GGA-PBEsol predicts that Zn2Co2N (P4/mmm) has a density of states within about 0.4 eV of the Fermi level of 0.652 states/eV per atom, a spin polarisation near the Fermi level of -7.07 %, a highest zone-centre vibration of the computed cell of 660.3 cm⁻¹ and a largest spin moment on one atom of 0.561 μB.

r²SCAN+SOC gives MoPd2Ir (Cmcm) a density of states within about 0.4 eV of the Fermi level of 0.782 states/eV per atom and an energy of mixing from MoIr3 and MoPd3 in the P63/mmc structure of 43.83 meV/atom.

HSE06+D3(BJ) predicts that 4Hb-TaS2 (-2.25% biaxial strain in the (11-20) plane) has a density of states within about 0.4 eV of the Fermi level of 0.393 states/eV per atom, an energy relative to the unstrained cell of 9.160 meV/atom and a mean in-plane stress, positive in tension of -3.793 GPa.

GGA-PBEsol predicts that Ge3As4 (P63/m) has a density of states within about 0.4 eV of the Fermi level of 0.261 states/eV per atom.

SCAN predicts that HfTiW4 (F-43m) has a density of states within about 0.4 eV of the Fermi level of 0.469 states/eV per atom.

r²SCAN+D3(BJ) gives Zr2STe2Se (Cm) a density of states within about 0.4 eV of the Fermi level of 0.131 states/eV per atom and an energy of mixing from Zr2SSe3 and Zr2STe3 in the Cm structure of -2.966 meV/atom.

r²SCAN predicts that Fe3Co2Pd (P2/m) (remark: doubtful: it relaxed to a cell whose proportions differ from the given one's by over 8%) has a density of states within about 0.4 eV of the Fermi level of 0.734 states/eV per atom, a spin polarisation near the Fermi level of -64.47 %, a highest zone-centre vibration of the computed cell of 296.1 cm⁻¹ and a largest spin moment on one atom of 3.210 μB.

r²SCAN gives Pd8TeS (P-4) a density of states within about 0.4 eV of the Fermi level of 0.508 states/eV per atom, a highest zone-centre vibration of the computed cell of 267.6 cm⁻¹ and an energy of mixing from Pd4S and Pd4Te in the P-421c structure of 2.637 meV/atom.

GGA-PBEsol gives LaSc4 (I4/mmm) a density of states within about 0.4 eV of the Fermi level of 1.764 states/eV per atom, a shear modulus (Hill average) of 20.97 GPa, a Young's modulus (Hill average) of 54.89 GPa, an elastic constant C11 of 85.43 GPa, an elastic constant C12 of 15.66 GPa and an elastic constant C13 of 42.88 GPa.

vdW-DF3-opt2 predicts that RbAgSeTe2 (C2/c) has a density of states within about 0.4 eV of the Fermi level of 0.267 states/eV per atom.

GGA-PBEsol predicts that CrNiSe2 (P-31m) (on the lattice of TiCrSe2) has a density of states within about 0.4 eV of the Fermi level of 0.669 states/eV per atom, a spin polarisation near the Fermi level of 20.92 % and a largest spin moment on one atom of 3.207 μB.

r²SCAN predicts that BaMgCdGe2 (F222) has a density of states within about 0.4 eV of the Fermi level of 0.304 states/eV per atom, a highest zone-centre vibration of the computed cell of 241.9 cm⁻¹ and an energy of mixing from BaMg2Ge2 and BaCd2Ge2 in the I4/mmm structure of -10.14 meV/atom.